| Crystal | Space group | Functional | Result |
|---|---|---|---|
| Na2O | Fm-3m | r²SCAN | magnetic moment 0.0 Bohr magnetons per atom |
| Zn$_{2}$Ga$_{2}$Al$_{2}$As$_{4}$SeS | P3m1, no. 156 | HSE | calculated minimum direct band gap 1.96 eV; density 4.51 g/cm3; energy relative to competing phases 27 meV/atom |